Simulation summary

| formula | space group | system | functional | remark | result |
|---|---|---|---|---|---|
| melilite-type La2Be2GeO7 | - | mobile holes (h⁺) | HSE06 + SOC | - | S (300 K, doping 1e+18 cm⁻³) 607 uV/K; S (300 K, doping 1e+19 cm⁻³) 409 uV/K; S (300 K, doping 1e+20 cm⁻³) 219 uV/K; S (300 K, doping 1e+21 cm⁻³) 68 uV/K |
| Bi4Se5S | C2/m | holes | r2SCAN + SOC | The undoped crystal's own electrons and holes change the coefficient by 10 μV/K or more up to 10²⁰ per cm³ at 300 K, up to 10²¹ at 600 K and up to 10²¹ at 900 K, and the second set's often at heavier doping and lower temperature too. Those values, of which some even have their sign reversed, hang on the overlap, and on giving electrons and holes the same relaxation time. r2SCAN can close a real gap. HSE06 gives these bands a gap of 0.07 eV | S (300 K, doping 1e+18 cm⁻³) -24 uV/K; S (300 K, doping 1e+19 cm⁻³) -9 uV/K; S (300 K, doping 1e+20 cm⁻³) 89 uV/K; S (300 K, doping 1e+21 cm⁻³) 62 uV/K |
| Rb2TiSi3O9 | P63/m | electrons | HSE06 + SOC | - | S (300 K, doping 1e+18 cm⁻³) -809 uV/K; S (300 K, doping 1e+19 cm⁻³) -610 uV/K; S (300 K, doping 1e+20 cm⁻³) -412 uV/K; S (300 K, doping 1e+21 cm⁻³) -217 uV/K |
| DySb | Fm-3m | electrons | r2SCAN + SOC | The undoped crystal's own electrons and holes change the coefficient by 10 μV/K or more up to 10²⁰ per cm³ at 300 K, up to 10²¹ at 600 K and up to 10²¹ at 900 K, and the second set's often at heavier doping and lower temperature too. Those values hang on the overlap, and on giving electrons and holes the same relaxation time. r2SCAN can close a real gap. In the DFT code and without spin-orbit coupling, HSE06 gives these bands no gap | S (300 K, doping 1e+18 cm⁻³) -7 uV/K; S (300 K, doping 1e+19 cm⁻³) -7 uV/K; S (300 K, doping 1e+20 cm⁻³) -7 uV/K; S (300 K, doping 1e+21 cm⁻³) -10 uV/K |
| Sr2ZnSbN | P21/m | mobile holes (h⁺) | r2SCAN + SOC | The undoped crystal's own electrons and holes change the coefficient by 10 μV/K or more up to 10¹⁹ per cm³ at 900 K, and the second set's often at heavier doping and lower temperature too. Those values hang on the gap, and on giving electrons and holes the same relaxation time. r2SCAN usually makes a gap too narrow. HSE06 gives these bands a gap of 1.00 eV | S (300 K, doping 1e+18 cm⁻³) 395 uV/K; S (300 K, doping 1e+19 cm⁻³) 207 uV/K; S (300 K, doping 1e+20 cm⁻³) 75 uV/K |
| ordered Cd0.5Zn0.5Te | P-4m2 | mobile holes (h⁺) | r2SCAN + SOC | - | S (300 K, doping 1e+18 cm⁻³) 410 uV/K; S (300 K, doping 1e+19 cm⁻³) 236 uV/K; S (300 K, doping 1e+20 cm⁻³) 109 uV/K; S (300 K, doping 1e+21 cm⁻³) 30 uV/K |
| NaTmS2 | R-3m | conduction electrons | r2SCAN + SOC | - | S (300 K, doping 1e+18 cm⁻³) -535 uV/K; S (300 K, doping 1e+19 cm⁻³) -339 uV/K; S (300 K, doping 1e+20 cm⁻³) -156 uV/K; S (300 K, doping 1e+21 cm⁻³) -43 uV/K |
| Ba2Cu2O5 | Pna21 | conduction electrons | r2SCAN + SOC | The undoped crystal's own electrons and holes change the coefficient by 10 μV/K or more up to 10¹⁸ per cm³ at 900 K, and the second set's often at heavier doping and lower temperature too. Those values hang on the gap, and on giving electrons and holes the same relaxation time. r2SCAN usually makes a gap too narrow. HSE06 gives these bands a gap of 2.54 eV; The electrons are so heavy that they may hop rather than move in bands, which the calculation assumes | S (300 K, doping 1e+18 cm⁻³) -747 uV/K; S (300 K, doping 1e+19 cm⁻³) -548 uV/K; S (300 K, doping 1e+20 cm⁻³) -350 uV/K; S (300 K, doping 1e+21 cm⁻³) -149 uV/K |